Simulation summary

When Ca3AgAl8 (R3m, rhombohedral) is calculated with r²SCAN, the energy of formation is -0.21 eV/atom. When CoIr (Pmmn, orthorhombic) is calculated with r²SCAN, the net moment is 0.00 μB/atom.